{"formula": "La2Ti2SiO9", "sg": "C2/m, no. 12", "case": "Y replacing La (7-fold site), sublattice concentration 1/4", "xc": "r²SCAN", "unit cell dimension a [angstrom]": 16.81, "lattice parameter b [angstrom]": 5.740, "lattice parameter c [angstrom]": 7.580, "mean dopant-site bond length (CN = 7) [angstrom]": 2.423, "atomic volume change ΔΩ/Ω_0 [%]": -2.194}
{"formula": "CdHgCa2S4", "sg": "P3m1, no. 156", "case": "P replacing S (next to 1 Ca and 3 Cd), 6.25% P substitution", "xc": "GGA-PBE", "unit cell dimension a [angstrom]": 4.377, "lattice parameter c [angstrom]": 13.96, "mean dopant-site bond length (CN = 4) [angstrom]": 2.679, "atomic volume change ΔΩ/Ω_0 [%]": 0.329}
{"formula": "Hf2TaNbC4", "sg": "P2/m, no. 10", "xc": "GGA-PBEsol", "unit cell dimension a [angstrom]": 5.529, "lattice parameter b [angstrom]": 3.190, "lattice parameter c [angstrom]": 5.546, "β (conventional cell) [degrees]": 109.4}
{"formula": "NbRu2Ir", "sg": "P4/mmm, no. 123", "xc": "GGA-PBEsol", "unit cell dimension a [angstrom]": 3.863, "lattice parameter c [angstrom]": 3.854}
{"formula": "HfZr2S2Se2Te2", "sg": "C2, no. 5", "case": "Ti replacing Zr (site 1 of 2), sublattice concentration 1/6", "xc": "r2SCAN+D3(BJ)", "unit cell dimension a [angstrom]": 6.554, "lattice parameter b [angstrom]": 11.32, "lattice parameter c [angstrom]": 6.490, "mean dopant-site bond length (CN = 6) [angstrom]": 2.617, "atomic volume change ΔΩ/Ω_0 [%]": -1.545}
{"formula": "SnSi3Ge4", "sg": "Cm, no. 8", "case": "C replacing Ge (site 3 of 4), 12.5% C substitution", "xc": "GGA-PBE", "unit cell dimension a [angstrom]": 14.72, "lattice parameter b [angstrom]": 3.918, "lattice parameter c [angstrom]": 6.853, "mean dopant-site bond length (CN = 4) [angstrom]": 2.105, "atomic volume change ΔΩ/Ω_0 [%]": -7.884}
{"formula": "Ag2NiSn", "sg": "P4/nmm, no. 129", "xc": "r²SCAN", "unit cell dimension a [angstrom]": 4.255, "lattice parameter c [angstrom]": 7.339}
{"formula": "In2Ga3Al3N8", "sg": "Pm, no. 6", "xc": "GGA-PBEsol", "unit cell dimension a [angstrom]": 7.697, "lattice parameter b [angstrom]": 3.230, "lattice parameter c [angstrom]": 7.721}
{"formula": "MgZnO2", "sg": "Ama2", "xc": "GGA-PBE", "unit cell dimension a [angstrom]": 6.572, "lattice parameter b [angstrom]": 7.901, "lattice parameter c [angstrom]": 7.904}
{"formula": "β-germanium(IV) nitride", "sg": "P6_3/m, no. 176", "xc": "GGA-PBEsol", "unit cell dimension a [angstrom]": 8.055, "lattice parameter c [angstrom]": 3.084, "experimental value": "a = 8.028, c = 3.077 Å (β)"}
{"formula": "GeSiO4", "sg": "Cmmm, no. 65", "xc": "GGA-PBEsol", "unit cell dimension a [angstrom]": 6.084, "lattice parameter b [angstrom]": 6.140, "lattice parameter c [angstrom]": 2.795}
{"formula": "InGaAl4P4As2", "sg": "C2, no. 5", "xc": "GGA-PBEsol", "unit cell dimension a [angstrom]": 5.605, "lattice parameter b [angstrom]": 16.74, "lattice parameter c [angstrom]": 5.605}
{"formula": "SnO (stannous oxide)", "sg": "Pmn2_1, no. 31", "case": "(010) biaxial strain, ε_∥ = +2.4%", "xc": "rVV10", "unit cell dimension a [angstrom]": 3.491, "lattice parameter b [angstrom]": 5.811, "lattice parameter c [angstrom]": 4.021}
{"formula": "SnBi2Sb2Te7", "sg": "P-3m1, no. 164", "case": "Si replacing Sb, 16.7% Si substitution", "xc": "PBE+D3(BJ)", "unit cell dimension a [angstrom]": 4.317, "lattice parameter c [angstrom]": 23.51, "mean dopant-site bond length (CN = 6) [angstrom]": 2.917, "atomic volume change ΔΩ/Ω_0 [%]": -1.935}
{"formula": "Nb2Si3C5", "sg": "R3m, no. 160", "case": "Ta replacing Nb (site 2 of 2), 16.7% Ta substitution", "xc": "GGA-PBEsol", "unit cell dimension a [angstrom]": 3.174, "lattice parameter c [angstrom]": 40.63, "mean dopant-site bond length (CN = 4) [angstrom]": 2.051, "atomic volume change ΔΩ/Ω_0 [%]": 0.046}
{"formula": "Sn2SSe3", "sg": "P-3m1, no. 164", "xc": "PBE+D3(BJ)", "unit cell dimension a [angstrom]": 7.581, "lattice parameter c [angstrom]": 5.961, "volumetric mass density [g/cm³]": 5.668, "average distance from each atom to its closest neighbor [angstrom]": 2.674, "mean layer spacing [angstrom]": 5.961}